First-principles data

Q: What does r²SCAN+U give for RuV2O6 (P21/c)?
A: The V/N is 10.1 Å³ per atom.

Q: What does r2SCAN meta-GGA give for BaNb2Co2As4 (Imma)?
A: The V/N is 22.4 Å³ per atom.

Q: What does r2SCAN meta-GGA give for Be23Si5N22 (Pmm2)?
A: The V/N is 7.3 Å³ per atom.

Q: What does r²SCAN+rVV10 give for CrHfTiO7 (R-3)?
A: The V/N is 12.9 Å³ per atom.

Q: What does r2SCAN meta-GGA give for Rh2PdAlSi2 (P2_12_12_1)?
A: The V/N is 13.4 Å³ per atom.

Task: estimate the r2SCAN meta-GGA result for Li4Ba4MgB30 (P4/m).
Answer: V/N 10.2 Å³ per atom

Task: estimate the HSEsol result for CsAl(PO4)F (P3).
Answer: V/N 16.9 Å³ per atom

Q: What does r2SCAN meta-GGA give for Al4CON2 (Pmn2_1)?
A: The V/N is 10.8 Å³ per atom.

Task: estimate the r2SCAN meta-GGA result for VMnIn2 (P4/mmm).
Answer: V/N 18.5 Å³ per atom

Q: What does r2SCAN meta-GGA give for Hf2Co3Si (P6_3/mmc)?
A: The V/N is 13.3 Å³ per atom.

Task: estimate the r2SCAN meta-GGA result for Cu2RuO5 (P2_1/c).
Answer: V/N 10.2 Å³ per atom

Task: estimate the r2SCAN meta-GGA result for W3N5 (P4/nmm).
Answer: V/N 13.2 Å³ per atom

Q: What does r2SCAN meta-GGA give for Ni2CoSe6 (Pbca)?
A: The V/N is 17.8 Å³ per atom.

Task: estimate the r²SCAN+rVV10 result for CuAlSn2P4 (Pc).
Answer: V/N 21.8 Å³ per atom

Q: What does r2SCAN meta-GGA give for In2HfO5 (P2_1/c)?
A: The V/N is 12.6 Å³ per atom.

Task: estimate the r2SCAN meta-GGA result for LiOsO4 (I-4m2).
Answer: V/N 25.0 Å³ per atom